ωB97X-D3(BJ) predicts that gaseous HfCl2I (name: dichloroiodohafnium) has a ZPE of 0.073 eV.
ωB97M-V//ωB97X-D3(BJ) gives the I⁻ + GaI⁺ ion-pair channel of gas-phase GaI2 under electron impact (remark: not checked against measurements) a 0 K thermochemical threshold energy of 7.08 eV.